Computed values

- Hf2ZrVO8 (C2/m): DFT-PBEsol total magnetic moment per atom 0.1 μB per atom
- Cu4GeSiO8 (I-4): DFT-r2SCAN total magnetic moment per atom 0.3 μB per atom
- infinite-layer CaCoO2 (P4/mmm): DFT-PBE total magnetic moment per atom 0.5 μB per atom
- MnCr2TiO6 (R3): DFT-PBEsol total magnetic moment per atom 0.1 μB per atom